{"compound": "TiCl4 adsorbed on the clean β-Mo2N(001) surface", "system": "associative (non-dissociative) adsorption at 0.69 nm⁻²", "method": "rev-vdW-DF2", "remark": "the surface is metastable, as it has a lower form", "shortest adsorbate–surface Ti–Mo distance [Å]": 2.85}